* La3SbSe6 in Cmc21: an optimally tuned hybrid (PBE-based, with a spin-orbit correction) calculated Eg,dir − Eg,fund (OT hybrid functional) 0.05 eV